First-principles data

Compound & Space group & Theory & Lattice constant a [Å] & b [Å] & Unit-cell parameter c [Å] \\
\hline
RuNiSi & Pm & PBEsol & 5.013 & 3.872 & 7.307 \\